When the reaction Al* + 3 F* + 2 SiH4(g) → Al vacancy + AlH2F(g) + 2 SiH3F(g) at a top Al atom (originally bonded to 5 F) on α-AlF₃ (112̄0) surface (1.39 nm² cell) is calculated with ωB97M-V//r2SCAN+rVV10 (remark: r2SCAN+rVV10 missed its lab check on which materials etch), the overall reaction energy per atom removed is 5.11 eV.
We ran rev-vdW-DF2//r2SCAN+rVV10 on the etch reaction 1/2 Al2O3(s) + 3 Hdmae(g) → Al(dmae)3(g) + 1.5 H2O(g) (dmae = 2-dimethylaminoethoxide) of Al₂O₃(s) [R-3c] (remark: only r2SCAN+rVV10 has a lab check's verdict) and found that its overall reaction energy per atom removed is 0.57 eV.